- SnTi2O6 (space group C2): SevenNet-l3i5+D3(BJ) (machine-learned potential) bulk modulus B0 9 GPa